ωB97M-V//ωB97X-D3(BJ) gives the gas-phase dissociative ionization e⁻ + Al(NEt2)2 → Al(NEt2)⁺ + NEt2 + 2 e⁻ (remark: not checked against measurements) a thermochemical threshold energy at 0 K of 9.44 eV.
HSE06 (partly with r²SCAN force constants) + T-matrix and Boltzmann transport predicts that As on O's site in MgO in Fm-3m (charge -1, no free-carrier scattering, 1e20 defects/cm³) (remark: the same calculation in r2SCAN missed its lab check on dopants that give free carriers; the defect's scattering is probably a little low) has a mean phonon-defect scattering rate (2 THz) of 0.97 ns⁻¹, a mean phonon-defect scattering rate (3 THz) of 6.5 ns⁻¹, a mean phonon-defect scattering rate (4 THz) of 50 ns⁻¹, a mean phonon-defect scattering rate (6 THz) of 360 ns⁻¹, a mean phonon-defect scattering rate (8 THz) of 190 ns⁻¹ and a mean phonon-defect scattering rate (12 THz) of 280 ns⁻¹.
DFT-r2SCAN gives polar orthorhombic (Pca21) Hf0.5Zr0.5O2 with Gd on 6.25% of the cation sites and compensating vacancies on 1.56% of the O sites ((111) film with ε_xx = ε_yy = -3% in the film plane, one quasirandom Hf15Zr15Gd2O63 supercell, monodomain, index 1 for the long axis, index 3 for the polarization direction relative to fluorite) (remark: not checked against measurements) a piezoelectric constant e33 of -2.04 C/m², a piezoelectric constant e31 of -0.78 C/m², a piezoelectric constant e32 of -1.89 C/m², a piezoelectric constant e15 of -0.13 C/m² and a piezoelectric constant e24 of 0.87 C/m².
LAK on r²SCAN geometries gives Si-substituted InAs (F-43m, 1.56% Si occupancy on the In site, 2.8×10²⁰ cm⁻³) (periodic impurity array (q = 0), undoped r2SCAN+rVV10 latt. params., w/o SOC) (remark: the same calculation in HSE06 missed its lab check; the sampled k-points may miss some valleys) a rise of the absorption edge (undoped host with as many electrons in jellium) of 1.149 eV, an optical effective mass (undoped host with as many electrons in jellium) of 0.242 m_e and a unscreened plasma energy (undoped host with as many electrons in jellium) of 1.26 eV.